Compound, Symmetry, System, Functional, Remark, Result, expt.
trigonal ordered ZnS₀.₇₅Se₀.₂₅, "P3m1, trigonal", ε_biax = +0.5% in the (0001) plane, PET-OMAD-S (machine-learned potential), -, average volume per atom 20 Å³ per atom, -
orthorhombic ordered Mg₀.₅Zn₀.₅O, "Pmc2₁, orthorhombic", -, DFT-LDA, -, average volume per atom 12 Å³ per atom, -
rhombohedral lead metaantimonate, "R3, rhombohedral", -, PBE+D3(BJ), -, directionally averaged hole effective mass (harmonic mean) 3.210 m_e, -
tetragonal Ga₃Rb, "I4̄m2, tetragonal", ε_biax = -1.2% in the (100) plane, DFT (PBE), -, strain perpendicular to the (100) plane 0.992 %, -
anti-CdI2-type dititanium monoxide, "P3̄m1, trigonal", ε_biax = +0.5% in the (0001) plane, DFT (PBEsol), -, "near-Fermi-level density of states (DOS, window half-width ≈ 0.2 eV) 0.363 states/eV per atom; E(ε) − E(0) 0.619 meV atom⁻¹; mean in-plane stress (negative in compression) 1.790 GPa", -
Sr, Fm-3m, -, DFT (PBEsol), "doubtful: differences from other cells or methods may come from unequal k-meshes, smearings or other settings", compression modulus 13 GPa, "bulk modulus = 11.6 GPa (298 K, isothermal)"
CoNi3O4, P2/m, -1.5% uniaxial strain along [100], DFT (PBEsol), -, theoretical band-gap energy 0.0 eV, -
CuNbO3, R-3c, -, DFT-LDA, -, cell length a 5.104 Å; lattice parameter c 14.18 Å; D_calc 6.368 g/cm^3; ⟨dNN⟩ 1.938 Å; shortest O–neighbor distance in the first coordination shell 1.925 Å; maximum first-shell bond length around oxygen 1.990 Å, -
orthorhombic WAsBi, "Pmn2₁, orthorhombic", -, DFT (PBEsol), -, "near-Fermi-level density of states (DOS, window half-width ≈ 0.2 eV) 0.550 states/eV per atom", -
HfZrGeO6, P3m1, -, DFT (PBE), without LO-TO splitting, ω_max(Γ) 579 cm^-1, -
tetragonal GaInCu₂S₄, "I4̄, tetragonal", -, DFT (PBEsol), -, cell length a 5.394 Å; lattice parameter c 10.82 Å; D_calc 4.640 g/cm^3; ⟨dNN⟩ 2.309 Å, -
cubic La₄As₃, "I4̄3d, cubic", -, vdW-DF-cx, -, theoretical band-gap energy 0.0 eV, "band gap = 0 eV (anti-Th3P4 type, a metal, no gap)"
monoclinic ordered Ge₀.₅Si₀.₅O₂, "P2/c, monoclinic", ε_biax = +2% in the (001) plane, DFT (PBE), -, average volume per atom 9 Å³ per atom, -
rhombohedral ordered Ge₀.₇₅Si₀.₂₅, "R3m, rhombohedral", -, r2SCAN meta-GGA, -, directionally averaged hole effective mass (harmonic mean) 0.106 m_e, -
trigonal Mo₂SSe₂Te, "P3̄m1, trigonal", -, PBE+D3(BJ), -, formation energy -0.6 eV atom⁻¹, -
TiZrMoSi6, P2, -, PET-MAD-S 1.6 (machine-learned potential), -, lowest zone-center optical phonon frequency (negative if imaginary) 154.8 cm^-1, -